## SiMe3Cl adsorbed on α-cristobalite SiO2(101) with 4.9 Si-CH3 per nm², coverage 0.61 per nm², intact
r2SCAN+rVV10 results
deformation energy of the surface: 0.01 eV
deformation energy of the adsorbate: 0.01 eV
interaction energy of the deformed adsorbate and surface: -0.34 eV
nonlocal dispersion term of the adsorption energy: -0.24 eV

## BF$_3$ at the mono-H-terminated Si(110) surface, one H per topmost Si, molecularly adsorbed at 0.80 per nm²
r2SCAN+rVV10 results
deformation energy of the surface: 0.01 eV
deformation energy of the adsorbate: 0.01 eV
interaction energy of the deformed adsorbate and surface: -0.22 eV
nonlocal dispersion term of the adsorption energy: -0.11 eV
zero-point energy change on adsorption: 0.01 eV
highest harmonic wavenumber of the adsorbate: 1448 cm-1

## WCl$_6$ adsorbed at the bare (0001) face of α-Al$_2$O$_3$, molecularly adsorbed at 0.73 per nm²
r2SCAN+rVV10 results
remark: at best metastable, as a reacted form is lower in r2SCAN+rVV10
deformation energy of the surface: 0.28 eV
deformation energy of the adsorbate: 0.21 eV
interaction energy of the deformed adsorbate and surface: -1.52 eV
nonlocal dispersion term of the adsorption energy: -0.44 eV

## dicobalt hexacarbonyl tert-butylacetylene adsorbed on hydroxylated monoclinic HfO2(-111), with 2.3 terminal OH and 2.3 bridging OH per nm², coverage 0.76 per nm², intact
r2SCAN+rVV10 results
deformation energy of the surface: 0.14 eV
deformation energy of the adsorbate: 0.07 eV
interaction energy of the deformed adsorbate and surface: -1.45 eV
nonlocal dispersion term of the adsorption energy: -0.73 eV